tetragonal Lu2Ti2O5Se2 (I4/mmm) by r2SCAN -> Ti NQCC (absolute value) 16.2 MHz, maximum titanium nuclear quadrupole resonance (NQR) frequency 3.47 MHz, electric field gradient Vzz at Se 1.88 ×10²¹ V/m², asymmetry parameter of the electric field gradient at Se 0.00
trigonal Ta3V8Al (P3m1) by r2SCAN -> imaginary part of the interband dielectric function at 3 eV 22, imaginary part of the interband dielectric function at 5 eV 12
orthorhombic Pb2ZrF8 (Pnma) by r2SCAN with spin–orbit coupling -> SOC-induced valence-band spin splitting 0.00 meV, k-linear spin-splitting coefficient of the valence band 0.00 eV Å, conduction-band spin splitting Δc 0.00 meV, conduction band spin splitting parameter αc 0.00 eV Å
hexagonal Zr3Ti3SiAs2 (P-62m) by r2SCAN -> average net Bader charge per Zr atom 1.14 e, average net Bader charge per Ti atom 0.97 e, average net Bader charge per Si atom -2.40 e, average net Bader charge per As atom -1.98 e
monoclinic Ca5N2S2 (C2/m) by r2SCAN -> volume per atom 20.6 Å^3/atom
monoclinic Ni3Te4 (C2/m) by r2SCAN -> heat of formation -0.19 eV atom⁻¹
orthorhombic Sc5As2Se (Pnma) by r2SCAN -> average net Bader charge per Sc atom 1.26 e, average net Bader charge per As atom -2.06 e, average net Bader charge per Se atom -1.93 e
orthorhombic OsOBr2 (Immm) by r2SCAN+rVV10 -> electric field gradient Vzz at O 2.54 ×10²¹ V/m², asymmetry parameter of the electric field gradient at O 0.08, O NQCC (absolute value) 1.57 MHz, maximum oxygen nuclear quadrupole resonance (NQR) frequency 0.472 MHz, electric field gradient Vzz at Br -44.6 ×10²¹ V/m², asymmetry parameter of the electric field gradient at Br 0.37